r2SCAN+SOC run on ScZr₂Rh₄Zn (R3̄m, no. 166), (112̄0) surface, film thickness 11.2 Å finished: average DOS within approximately ±0.2 eV of the Fermi level = 0.569 states/eV per atom
HSE12 run on RuRh₂Pd (R3̄m, no. 166), (112̄0) surface, film thickness 4.0 Å finished: average DOS within approximately ±0.2 eV of the Fermi level = 0.560 states/eV per atom